Computed values

monoclinic ZnSeO4·H2O in C2/c; r²SCAN; E above hull: 0.0 meV per atom; E_coh per atom: 3.61 eV/atom; ρ: 3.90 g/cm3
cubic Rb2CoF6 in Fm-3m; r²SCAN+U shifted to the HSE06 gap; photon energy hν at the 10 per micron onset of direct absorption: 5.02 eV; absorption coefficient at 589 nm from direct transitions: 0.00 per μm; photovoltaic efficiency limit of a 0.5 μm film from direct optical transitions: 0.0 %